- C9H8N4 (P4_2/n, No. 86): r2SCAN+rVV10 electrons per atom (filled shells, C 2p) 2.6, band centre from the valence band top (filled shells, C 2p) -3.02 eV, electrons per atom (filled shells, H 1s) 0.7, band centre from the valence band top (filled shells, H 1s) -4.02 eV, electrons per atom (filled shells, N 2p) 3.2, band centre from the valence band top (filled shells, N 2p) -2.88 eV
- BaZnMoF7 (P2_1/c, No. 14): r2SCAN+U elastic constant (C46) -7.2 GPa
- BaCeW2N6 (Amm2): DFT-r2SCAN hole mass (along a) 1.2 m_e, hole mass (along c) 1.8 m_e, hole mass (along b) 2.0 m_e
- KMgHBr2 (P4/mmm, No. 123): DFT-HSE06 calculated least direct gap 4.10 eV, calculated band gap with spin-orbit coupling 3.86 eV
- Ca3MgPd2 (Immm, No. 71): DFT-r2SCAN formation energy -0.48 eV per atom
- ScPd2Cu3 (C2/c, No. 15): DFT-r2SCAN electrons per atom (filled shells, Sc 3d) 1.8, band centre from the Fermi level (filled shells, Sc 3d) -2.79 eV, electrons per atom (filled shells, Pd 4d) 9.4, band centre from the Fermi level (filled shells, Pd 4d) -3.21 eV, electrons per atom (filled shells, Cu 3d) 9.8, band centre from the Fermi level (filled shells, Cu 3d) -2.83 eV
- ZrNbCr4 (F-43m): DFT-r2SCAN mean Bader charge (Zr) 1.38 e, mean Bader charge (Nb) 0.64 e, mean Bader charge (Cr) -0.50 e
- Y2Ag2Sn (P4/mbm, No. 127): DFT-r2SCAN electrons per atom (filled shells, Y 4d) 2.1, band centre from the Fermi level (filled shells, Y 4d) -2.15 eV, electrons per atom (filled shells, Ag 4d) 9.7, band centre from the Fermi level (filled shells, Ag 4d) -5.53 eV, electrons per atom (filled shells, Sn 5s) 1.5, band centre from the Fermi level (filled shells, Sn 5s) -7.54 eV
- Li3CmBi2 (P-3m1, No. 164): DFT-r2SCAN electrons per atom (filled shells, Cm 6d) 2.0, electrons per atom (filled shells, Cm 5f) 7.1, band centre from the Fermi level (filled shells, Cm 5f) -4.45 eV, electrons per atom (filled shells, Bi 6s) 1.6, band centre from the Fermi level (filled shells, Bi 6s) -11.03 eV, electrons per atom (filled shells, Bi 6p) 4.3
- TiV2MoO6 (R3): r2SCAN+U mean Bader charge (Ti) 2.33 e, mean Bader charge (V) 1.77 e, mean Bader charge (Mo) 1.94 e, mean Bader charge (O) -1.30 e
- BaPtAl4 (Pmma, No. 51): DFT-r2SCAN mean Bader charge (Ba) 1.15 e, mean Bader charge (Pt) -4.63 e, mean Bader charge (Al) 0.87 e
- Pu2P3N7 (P2_12_12, No. 18): DFT-r2SCAN hole mass (along a) 13 m_e, hole mass (along c) 16 m_e, hole mass (along b) 23 m_e
- NiIrSe4 (C2/m): r2SCAN+rVV10 states at the Fermi level per eV per atom of its element (Ni 3d) 0.22, states at the Fermi level per eV per atom of its element (Ir 5d) 0.45, states at the Fermi level per eV per atom of its element (Se 4p) 0.29
- Nb3Te4 (P6_3/m, No. 176): r2SCAN+rVV10 plasma frequency 1.61 eV, rms Fermi velocity 2.19 ×10⁵ m/s, resistivity times mean free path 48.8 ×10⁻¹⁶ Ω m², lowest plasma frequency 0.50 eV, highest plasma frequency 2.70 eV, resistivity times mean free path along best axis 17.9 ×10⁻¹⁶ Ω m²
- InAlS2 (C2/m, No. 12): r2SCAN+rVV10 shifted to the HSE06 gap calculated onset above band gap 0.14 eV, onset of direct absorption at 10 per μm 2.81 eV, direct absorption at 589 nm 0.00 per μm, efficiency of an ideal solar cell 0.5 μm thick by direct absorption 16.8 %
- ThReI (R-3m): r2SCAN+rVV10 mean Bader basin volume (Th) 23.5 Å³, mean Bader basin volume (Re) 23.8 Å³, mean Bader basin volume (I) 45.5 Å³